Simulation summary

At the r²SCAN level, orthorhombic MgZn2O3 (No. 71) shows a principal component of the electric field gradient at the magnesium site of -0.168 ×10²¹ V/m², an EFG asymmetry (Mg) of 0.27, a Mg quadrupolar coupling constant CQ (absolute value) of 0.809 MHz, a highest pure quadrupole resonance frequency of magnesium of 0.239 MHz, a principal component of the electric field gradient at the zinc site of 0.21 ×10²¹ V/m² and an EFG asymmetry (Zn) of 0.72.
According to r²SCAN, Ba2SrAu (Pnna) has a principal component of the electric field gradient at the barium site of 3.77 ×10²¹ V/m², an EFG asymmetry (Ba) of 0.29, a Ba quadrupolar coupling constant CQ (absolute value) of 21.5 MHz, a highest pure quadrupole resonance frequency of barium of 10.9 MHz, a principal component of the electric field gradient at the strontium site of -5.52 ×10²¹ V/m² and an EFG asymmetry (Sr) of 0.19.
According to r²SCAN, tetragonal Pd5Pt4In4 (No. 87) has a principal component of the electric field gradient at the indium site of 5.38 ×10²¹ V/m², an EFG asymmetry (In) of 0.97, an In quadrupolar coupling constant CQ (absolute value) of 100 MHz and a highest pure quadrupole resonance frequency of indium of 15.4 MHz.
According to r²SCAN, tetragonal YTiRh2 (No. 123) has a principal component of the electric field gradient at the yttrium site of -9.30 ×10²¹ V/m², an EFG asymmetry (Y) of 0.00, a principal component of the electric field gradient at the titanium site of 0.38 ×10²¹ V/m², an EFG asymmetry (Ti) of 0.00, a Ti quadrupolar coupling constant CQ (absolute value) of 2.30 MHz and a highest pure quadrupole resonance frequency of titanium of 0.492 MHz.
According to r²SCAN, monoclinic LaAsP4 (No. 11) has a principal component of the electric field gradient at the lanthanum site of 8.80 ×10²¹ V/m², an EFG asymmetry (La) of 0.30, a La quadrupolar coupling constant CQ (absolute value) of 43.9 MHz, a highest pure quadrupole resonance frequency of lanthanum of 9.31 MHz, a principal component of the electric field gradient at the arsenic site of -29.4 ×10²¹ V/m² and an EFG asymmetry (As) of 0.36.
According to r2SCAN+U, Ba2Ag2CuZnF14 (C2/c) has a principal component of the electric field gradient at the copper site of -22.1 ×10²¹ V/m², an EFG asymmetry (Cu) of 0.26, a Cu quadrupolar coupling constant CQ (absolute value) of 117 MHz, a highest pure quadrupole resonance frequency of copper of 59.4 MHz, a principal component of the electric field gradient at the zinc site of 3.05 ×10²¹ V/m² and an EFG asymmetry (Zn) of 0.46.
According to r2SCAN+rVV10, trigonal AgInP2Se6 (No. 163) has a principal component of the electric field gradient at the silver site of -2.22 ×10²¹ V/m², an EFG asymmetry (Ag) of 0.00, a principal component of the electric field gradient at the indium site of -2.27 ×10²¹ V/m², an EFG asymmetry (In) of 0.00, an In quadrupolar coupling constant CQ (absolute value) of 42.3 MHz and a highest pure quadrupole resonance frequency of indium of 7.05 MHz.
According to r²SCAN, orthorhombic Hf4O (No. 43) has a principal component of the electric field gradient at the oxygen site of -0.36 ×10²¹ V/m², an EFG asymmetry (O) of 0.39, an O quadrupolar coupling constant CQ (absolute value) of 0.225 MHz and a highest pure quadrupole resonance frequency of oxygen of 0.066 MHz.
According to r2SCAN+rVV10, rhombohedral K3Sc3SnSe8 (No. 166) has a principal component of the electric field gradient at the potassium site of -2.02 ×10²¹ V/m², an EFG asymmetry (K) of 0.48, a K quadrupolar coupling constant CQ (absolute value) of 2.95 MHz, a highest pure quadrupole resonance frequency of potassium of 1.53 MHz, a principal component of the electric field gradient at the scandium site of 0.27 ×10²¹ V/m² and an EFG asymmetry (Sc) of 0.57.
According to r²SCAN, tetragonal MgGaAlS4 (No. 82) has a principal component of the electric field gradient at the magnesium site of 0.70 ×10²¹ V/m², an EFG asymmetry (Mg) of 0.00, a Mg quadrupolar coupling constant CQ (absolute value) of 3.37 MHz, a highest pure quadrupole resonance frequency of magnesium of 1.01 MHz, a principal component of the electric field gradient at the gallium site of -0.048 ×10²¹ V/m² and an EFG asymmetry (Ga) of 0.00.
According to r2SCAN+U, triclinic Ca2Fe3O8 (No. 2) has a principal component of the electric field gradient at the calcium site of -2.31 ×10²¹ V/m², an EFG asymmetry (Ca) of 0.18, a Ca quadrupolar coupling constant CQ (absolute value) of 2.28 MHz and a highest pure quadrupole resonance frequency of calcium of 0.486 MHz.
At the r2SCAN+rVV10 level, monoclinic Rb3KNp2Te6 (No. 12) shows a principal component of the electric field gradient at the potassium site of 1.35 ×10²¹ V/m², an EFG asymmetry (K) of 0.64, a K quadrupolar coupling constant CQ (absolute value) of 1.97 MHz and a highest pure quadrupole resonance frequency of potassium of 1.05 MHz.
At the r2SCAN+U+rVV10 level, K2MoBr6 (I4/m) shows a principal component of the electric field gradient at the potassium site of -0.37 ×10²¹ V/m², an EFG asymmetry (K) of 0.01, a K quadrupolar coupling constant CQ (absolute value) of 0.542 MHz, a highest pure quadrupole resonance frequency of potassium of 0.271 MHz, a principal component of the electric field gradient at the molybdenum site of -11.0 ×10²¹ V/m² and an EFG asymmetry (Mo) of 0.00.
According to r²SCAN, monoclinic Ca4CdO5 (No. 12) has a principal component of the electric field gradient at the cadmium site of -0.152 ×10²¹ V/m² and an EFG asymmetry (Cd) of 0.14.
At the r2SCAN+rVV10 level, K2MnSe2 (Ibam) shows a principal component of the electric field gradient at the potassium site of -1.02 ×10²¹ V/m², an EFG asymmetry (K) of 0.00, a K quadrupolar coupling constant CQ (absolute value) of 1.49 MHz, a highest pure quadrupole resonance frequency of potassium of 0.745 MHz, a principal component of the electric field gradient at the manganese site of -1.35 ×10²¹ V/m² and an EFG asymmetry (Mn) of 0.15.
At the r2SCAN+rVV10 level, monoclinic ordered Ba0.5Ca0.5Br2 (No. 13) shows a principal component of the electric field gradient at the barium site of -3.29 ×10²¹ V/m², an EFG asymmetry (Ba) of 0.61, a Ba quadrupolar coupling constant CQ (absolute value) of 18.8 MHz, a highest pure quadrupole resonance frequency of barium of 9.96 MHz, a principal component of the electric field gradient at the calcium site of -1.12 ×10²¹ V/m² and an EFG asymmetry (Ca) of 0.99.
At the r²SCAN level, rhombohedral Y8Ga3Se4S (No. 166) shows a principal component of the electric field gradient at the gallium site of 8.91 ×10²¹ V/m², an EFG asymmetry (Ga) of 0.58, a Ga quadrupolar coupling constant CQ (absolute value) of 36.8 MHz, a highest pure quadrupole resonance frequency of gallium of 19.4 MHz, a principal component of the electric field gradient at the sulfur site of 2.54 ×10²¹ V/m² and an EFG asymmetry (S) of 0.00.
According to r²SCAN, Ba6Sr3Pd (R-3m) has a principal component of the electric field gradient at the strontium site of 0.56 ×10²¹ V/m², an EFG asymmetry (Sr) of 0.40, a Sr quadrupolar coupling constant CQ (absolute value) of 4.11 MHz and a highest pure quadrupole resonance frequency of strontium of 0.676 MHz.
At the r²SCAN level, orthorhombic Rh5Zn (No. 65) shows a principal component of the electric field gradient at the zinc site of 0.28 ×10²¹ V/m², an EFG asymmetry (Zn) of 0.74, a Zn quadrupolar coupling constant CQ (absolute value) of 0.833 MHz and a highest pure quadrupole resonance frequency of zinc of 0.230 MHz.
At the r²SCAN level, TiTa2Ru5B2 (P4/mbm) shows a principal component of the electric field gradient at the titanium site of -0.96 ×10²¹ V/m², an EFG asymmetry (Ti) of 0.00, a Ti quadrupolar coupling constant CQ (absolute value) of 5.75 MHz, a highest pure quadrupole resonance frequency of titanium of 1.23 MHz, a principal component of the electric field gradient at the tantalum site of 7.70 ×10²¹ V/m² and an EFG asymmetry (Ta) of 0.71.
At the r2SCAN+rVV10 level, tetragonal Cs2Sr2BiSb (No. 99) shows a principal component of the electric field gradient at the strontium site of 3.17 ×10²¹ V/m², an EFG asymmetry (Sr) of 0.42, a Sr quadrupolar coupling constant CQ (absolute value) of 23.4 MHz, a highest pure quadrupole resonance frequency of strontium of 3.84 MHz, a principal component of the electric field gradient at the bismuth site of 9.72 ×10²¹ V/m² and an EFG asymmetry (Bi) of 0.00.
At the r²SCAN level, orthorhombic Sc4PtSnO (No. 63) shows a principal component of the electric field gradient at the tin site of -4.08 ×10²¹ V/m², an EFG asymmetry (Sn) of 0.16, a principal component of the electric field gradient at the oxygen site of 1.86 ×10²¹ V/m², an EFG asymmetry (O) of 0.24, an O quadrupolar coupling constant CQ (absolute value) of 1.15 MHz and a highest pure quadrupole resonance frequency of oxygen of 0.342 MHz.
At the r²SCAN level, hexagonal Ba4Sb2O9 (No. 194) shows a principal component of the electric field gradient at the antimony site of 9.96 ×10²¹ V/m², an EFG asymmetry (Sb) of 0.00, a Sb quadrupolar coupling constant CQ (absolute value) of 131 MHz and a highest pure quadrupole resonance frequency of antimony of 39.2 MHz.
At the r2SCAN+rVV10 level, orthorhombic K2AgNbS4 (No. 70) shows a principal component of the electric field gradient at the niobium site of -1.61 ×10²¹ V/m², an EFG asymmetry (Nb) of 0.66, a Nb quadrupolar coupling constant CQ (absolute value) of 12.5 MHz, a highest pure quadrupole resonance frequency of niobium of 2.01 MHz, a principal component of the electric field gradient at the sulfur site of 4.79 ×10²¹ V/m² and an EFG asymmetry (S) of 0.38.
According to r²SCAN, monoclinic RhGa6 (No. 15) has a principal component of the electric field gradient at the rhodium site of -2.14 ×10²¹ V/m² and an EFG asymmetry (Rh) of 0.79.
According to r2SCAN+rVV10, Tl2TeSe4 (C2/m) has a principal component of the electric field gradient at the thallium site of -5.70 ×10²¹ V/m², an EFG asymmetry (Tl) of 0.04, a principal component of the electric field gradient at the tellurium site of -99.5 ×10²¹ V/m², an EFG asymmetry (Te) of 0.01, a principal component of the electric field gradient at the selenium site of 45.5 ×10²¹ V/m² and an EFG asymmetry (Se) of 0.73.
According to r2SCAN+rVV10, K8OI3Br3 (R-3m) has a principal component of the electric field gradient at the oxygen site of -0.085 ×10²¹ V/m², an EFG asymmetry (O) of 0.00, an O quadrupolar coupling constant CQ (absolute value) of 0.053 MHz, a highest pure quadrupole resonance frequency of oxygen of 0.016 MHz, a principal component of the electric field gradient at the iodine site of 5.17 ×10²¹ V/m² and an EFG asymmetry (I) of 0.52.
At the r2SCAN+rVV10 level, Rb3K2TlI6 (C2/m) shows a principal component of the electric field gradient at the potassium site of 0.21 ×10²¹ V/m², an EFG asymmetry (K) of 0.08, a K quadrupolar coupling constant CQ (absolute value) of 0.302 MHz, a highest pure quadrupole resonance frequency of potassium of 0.151 MHz, a principal component of the electric field gradient at the thallium site of 1.08 ×10²¹ V/m² and an EFG asymmetry (Tl) of 0.17.
According to r²SCAN, hexagonal Ag2HfF6 (No. 189) has a principal component of the electric field gradient at the silver site of 5.06 ×10²¹ V/m², an EFG asymmetry (Ag) of 0.00, a principal component of the electric field gradient at the hafnium site of 7.46 ×10²¹ V/m², an EFG asymmetry (Hf) of 0.00, a Hf quadrupolar coupling constant CQ (absolute value) of 608 MHz and a highest pure quadrupole resonance frequency of hafnium of 130 MHz.
At the r²SCAN level, Co3Cu (R-3m) shows a principal component of the electric field gradient at the copper site of 0.04 ×10²¹ V/m², an EFG asymmetry (Cu) of 0.00, a Cu quadrupolar coupling constant CQ (absolute value) of 0.220 MHz and a highest pure quadrupole resonance frequency of copper of 0.110 MHz.
At the r²SCAN level, monoclinic LaAgAl (No. 12) shows a principal component of the electric field gradient at the aluminum site of 1.47 ×10²¹ V/m², an EFG asymmetry (Al) of 0.74, an Al quadrupolar coupling constant CQ (absolute value) of 5.21 MHz and a highest pure quadrupole resonance frequency of aluminum of 1.44 MHz.
According to r²SCAN, orthorhombic AgTeO4 (No. 66) has a principal component of the electric field gradient at the silver site of -3.68 ×10²¹ V/m², an EFG asymmetry (Ag) of 0.51, a principal component of the electric field gradient at the tellurium site of -14.6 ×10²¹ V/m² and an EFG asymmetry (Te) of 0.97.